PBEsol+U, on the structure from r2SCAN+U, of the electrons alone, at long wavelengths predicts that Ra2MnTiO5 (Ima2) has a Δn of 0.114 and a refractive index n of 2.302.